Calculated properties

SevenNet-l3i5 (machine-learned potential) predicts that NaTaO2 (R3m) has an enthalpy of formation of -2.2 eV atom⁻¹.